hexagonal MgZrZn<sub>4</sub> (P6/mmm) was studied in r2SCAN, where its Zr quadrupolar coupling constant C<sub>Q</sub> (absolute value) equals 10.5 MHz, its maximum zirconium nuclear quadrupole resonance (NQR) frequency equals 3.15 MHz, its electric field gradient (EFG) V<sub>zz</sub> at zinc nuclei equals 7.58 ×10²¹ V/m², its η<sub>Q</sub>(Zn) equals 0.00, its Zn quadrupolar coupling constant C<sub>Q</sub> (absolute value) equals 22.4 MHz and its maximum zinc nuclear quadrupole resonance (NQR) frequency equals 6.71 MHz. hexagonal KLiBeF<sub>4</sub> (P6<sub>3</sub>) was studied in r2SCAN, where its m*<sub>DOS</sub> (electrons) equals 0.66 m0, its effective DOS N<sub>c</sub> (T = 300 K) equals 1.4e+19 per cm³, its energy distance from the lowest conduction band to the next equals 1.36 eV, its valence-band hole effective mass equals 9.9 m0, its hole density-of-states effective mass equals 18 m0 and its valence band effective density of states N<sub>v</sub> at 300 K equals 1.8e+21 per cm³. BaSrMgBi2 (Cmc21) was studied in r2SCAN+rVV10, where its first-order pressure coefficient of the electronic gap equals -129 meV/GPa, its calculated hydrostatic deformation potential of the gap (dE_g/dlnV) equals 3.67 eV and its bulk modulus −V(∂P/∂V) equals 28.6 GPa. tetragonal Sc<sub>2</sub>MgNi<sub>3</sub> (P4/mmm) was studied in r2SCAN, where its compression modulus equals 106 GPa. orthorhombic Ta(O<sub>2</sub>)F<sub>5</sub> (Imm2) was studied in r2SCAN+rVV10, where its m*<sub>DOS</sub> (electrons) equals 45 m0, its effective DOS N<sub>c</sub> (T = 300 K) equals 7.6e+21 per cm³, its splitting between the lowest CB and the next like-spin CB equals 0.01 eV and its energy separation to the next valence band of the same spin equals 0.00 eV. Within r2SCAN, Yb2SnGe2 (P4/mbm) is found to have an elastic constant C<sub>11</sub> of 91.3 GPa, an elastic constant C<sub>12</sub> of 54.9 GPa, an elastic constant C<sub>13</sub> of 29.6 GPa, an elastic constant C<sub>33</sub> of 119 GPa, an elastic constant C<sub>44</sub> of 39.0 GPa and an elastic constant C<sub>66</sub> of 29.5 GPa. Na2B2S7 (C2/c) was studied in HSE06, where its calculated min. direct gap equals 3.63 eV and its calculated energy gap including spin-orbit interaction equals 3.51 eV. monoclinic Sc<sub>2</sub>Br<sub>3</sub> (C2/m) was studied in r2SCAN+rVV10, where its calculated E<sub>gap</sub> equals 0.7 eV. Within r2SCAN, YbCr2Si2 (I4/mmm) is found to have a number of electrons in occupied 3p states per Si atom of 3.1 and a centre of gravity of the occupied Si 3p states with respect to the Fermi energy of -2.97 eV. Within r2SCAN+rVV10, La6Sb3As2Te (C2/m) is found to have a La–As nearest-neighbor distance of 3.10 Å, a La–Sb nearest-neighbor distance of 3.16 Å and a La–Te nearest-neighbor distance of 3.24 Å. Within r2SCAN, half-Heusler MnCoSb is found to have a reflectivity (450 nm) of 45 %, a reflectivity (550 nm) of 48 %, a reflectivity (633 nm) of 46 % and a reflectivity (650 nm) of 46 %. Within r2SCAN, monoclinic Ba<sub>5</sub>SrAu<sub>4</sub> (C2/m) is found to have an average volume of barium atoms by Bader partitioning of 44.5 Å^3, an average volume of strontium atoms by Bader partitioning of 21.9 Å^3 and an average volume of gold atoms by Bader partitioning of 47.0 Å^3. tetragonal Ag<sub>4</sub>Au<sub>4</sub>Ga (I4/mmm) was studied in r2SCAN, where its shear modulus μ equals 23.3 GPa, its tensile modulus equals 65.8 GPa, its lateral contraction ratio ν equals 0.41, its calculated density equals 13.8 g/cm³, its bulk modulus −V(∂P/∂V) equals 123 GPa and its A^U equals 1.7. Within r2SCAN, monoclinic Sr<sub>3</sub>IrAu (C2/m) is found to have a distance between nearest iridium atoms of 2.43 Å, a Sr–Ir nearest-neighbor distance of 2.91 Å and a Sr–Au nearest-neighbor distance of 3.19 Å. Ca3Mg4Zn4 (Immm) was studied in r2SCAN, where its reflectivity (450 nm) equals 73 %, its reflectivity (550 nm) equals 74 %, its reflectivity (633 nm) equals 69 % and its reflectivity (650 nm) equals 68 %. Within r2SCAN, tetragonal MnFeRh<sub>6</sub> (P4/mmm) is found to have a reflectivity (450 nm) of 71 %, a reflectivity (550 nm) of 75 %, a reflectivity (633 nm) of 76 % and a reflectivity (650 nm) of 76 %. tetragonal Sr<sub>2</sub>Pt<sub>3</sub>AgAl<sub>4</sub> (P-4m2) was studied in r2SCAN, where its formation energy equals -0.9 eV/atom. Within r2SCAN shifted to the HSE06 gap, rhombohedral HfZrRh<sub>2</sub>Sb<sub>2</sub> (R3m) is found to have a calculated onset energy in excess of the band gap E<sub>g</sub> of 0.94 eV, a threshold energy for direct absorption of 10 per micrometer of 2.50 eV, a direct absorption coefficient at 589 nm of 0.0060 per μm and a photovoltaic efficiency limit of a 0.5 μm film from direct optical transitions of 7.9 %. Within r2SCAN, rhombohedral AgIn(SO<sub>4</sub>)<sub>2</sub> (R-3) is found to have a mean Bader charge on silver atoms of 0.81 e, a mean Bader charge on indium atoms of 2.16 e, a mean Bader charge on sulfur atoms of 4.08 e and a mean Bader charge on oxygen atoms of -1.39 e. Within HSE06, FrICl2 (R-3m) is found to have a calculated min. direct gap of 3.62 eV, a calculated energy gap including spin-orbit interaction of 3.17 eV and a calculated min. direct gap (incl. SOC) of 3.42 eV. tetragonal Mg<sub>3</sub>PdPt<sub>2</sub> (P4/mmm) was studied in r2SCAN, where its ε<sub>2</sub> at 0.5 eV excluding the intraband (Drude) term equals 14, its ε<sub>2</sub> at 0.75 eV excluding the intraband (Drude) term equals 22, its ε<sub>2</sub> at 1 eV excluding the intraband (Drude) term equals 25, its ε<sub>2</sub> at 1.25 eV excluding the intraband (Drude) term equals 23, its ε<sub>2</sub> at 1.5 eV excluding the intraband (Drude) term equals 19 and its ε<sub>2</sub> at 2 eV excluding the intraband (Drude) term equals 13. trigonal KCaCeBr<sub>6</sub> (P-31c) was studied in r2SCAN+U, where its magnetic moment equals 0.1 μB/atom. cubic Ta<sub>3</sub>Zn<sub>3</sub>C (Fd-3m) was studied in r2SCAN, where its formation energy equals -0.4 eV/atom. Within r2SCAN, orthorhombic RbLi₆B₂O₆F (#62) is found to have a number of electrons in occupied 4p states per Rb atom of 6.0, a Rb 4p-band center vs. VBM (occupied states) of -9.34 eV, a number of electrons in occupied 2p states per B atom of 1.1, a B 2p-band center vs. VBM (occupied states) of -4.06 eV, a number of electrons in occupied 2p states per O atom of 5.2 and an O 2p-band center vs. VBM (occupied states) of -2.36 eV.